Computed values

* monoclinic barium titanium oxide (Ba₂Ti₁₃O₂₂) [Cc], (0 1 0) face: r²SCAN+U (remark: with the H2O split) adsorption energy of H2O on a metal or metalloid ion -1.53 eV, adsorption energy of H2O on a metal or metalloid ion less that of NH3 -0.18 eV
* tetragonal lutetium hafnium nitride (Lu₄HfN₅) [I4/mmm], (1 1 0) face: DFT (r2SCAN) surface energy 1.38 J/m²
* monoclinic Ga₂Si₂O₇ [P2₁/c], (1 0 0) face: band alignment in G0W0 (on r²SCAN's bands) ionisation energy by G0W0 10.87 eV, electron affinity by G0W0 at the most stable face 3.72 eV
* alpha-Gd: DFT (r2SCAN) largest atomic moment 7.59 μB, magnetisation 2.73 T, size of the spin polarisation at Fermi level 22 %, lead of parallel spins over the best other order 6 meV per magnetic atom; vs expt.: ordered moment = 6.44 μB (single crystal, for Gd, local 4f moment by spin density integration, below saturation at unstated measurement temperature, excludes conduction electron polarization, polarized neutron diffraction), saturation magnetisation = 2.589 T (0 K)
* η-Mo₃Co₃N: DFT (PBEsol) density 9.92 g/cm³, energy above competing phases 15 meV/atom, states at Fermi level 1.30 per eV per atom
* hexagonal Ti₅AgSn₃ intermetallic [P6₃/mcm]: r²SCAN+rVV10 density 7.09 g/cm³, energy above competing phases 18 meV/atom, cohesive energy 4.60 eV/atom, states at Fermi level 0.62 per eV per atom
* monoclinic nickel platinum silicide (NiPt₃Si₄) [P2₁/m], (2 1 0) face, NSP calculation: DFT (r2SCAN) surface energy 1.42 J/m²
* rhombohedral Ge₂Te₃ [R3̄m]: rev-vdW-DF2 volume 27.3 Å³ per atom
* orthorhombic Ag₃PS₄ [Pmn2₁]: hybrid DFT (HSE06) complexity factor of the holes in HSE06 1.1, hole mass in HSE06, in the lightest direction 0.55 mₑ, hole mass in HSE06, in the heaviest direction 1.87 mₑ, least vertical distance from the holes' band to the next, near its edge, in HSE06 0.28 eV, assured complexity factor of the holes in HSE06 1.1, assured density-of-states mass of the holes in HSE06 1.01 mₑ
* Ta4AlC2 [Cmcm]: DFT (r2SCAN) formation energy -0.53 eV per atom
* rhombohedral Sc₂(CN₂)₃ [R3̄c], anion: N: DFT (r2SCAN) energy of hydrolysis to NH3 -1.68 eV per H₂O
* tetragonal zirconium germanide (Zr₃Ge) [P4₂/n], (5 1 0) face: r²SCAN+rVV10 work function 3.62 eV
* CaPd2Si2 [I4/mmm], neutral Ca vacancy: DFT (r2SCAN) change of the net moment by a vacancy 0.00 μB
* hexagonal LaPdTl intermetallic [P6̄2m], (101̄0) face: DFT (r2SCAN) surface energy 1.03 J/m²
* hexagonal scandium magnesium nitride (Sc₂MgN) [P6₃/mmc]: DFT (r2SCAN) volume 17.8 Å³ per atom
* tetragonal potassium magnesium arsenide (KMgAs) [P4/nmm]: hybrid DFT (HSE06) computed least direct gap 2.06 eV, computed band gap with spin-orbit coupling 1.92 eV